| Formula | Case | Method | Remark | Vacuum level offset between the modified and unmodified surfaces (modified minus unmodified), referenced to the bulk-like region of the slab [eV] |
|---|---|---|---|---|
| initially bare Si(111), with adatoms and rest atoms (2×2), after adsorbing 3.9 HBr per nm² | 1.53 nm² cell | RPBE//r2SCAN+rVV10 | a rebuilt layer, which a real surface needn't reach; r2SCAN+rVV10 missed its lab check on level shifts | 0.31 |
| initially clean InP(110) after adsorption of 2.7 I atoms per nm² | 1.47 nm² cell | rev-vdW-DF2//r2SCAN+rVV10 | a rebuilt layer, which a real surface needn't reach; r2SCAN+rVV10 missed its lab check on level shifts | 0.65 |
| a rearranged form of bare monoclinic ZrO2(001), after replacing 11.2 O per nm² by S | 1.07 nm² cell | HSE06//r2SCAN+rVV10 | a rebuilt layer, which a real surface needn't reach | 0.44 |
| Br-exchanged Ge(110):H (one H per top Ge atom) with 0.7 H per nm² converted to Br | 1.36 nm² cell | rev-vdW-DF2//r2SCAN+rVV10 | r2SCAN+rVV10 missed its lab check on level shifts | 0.23 |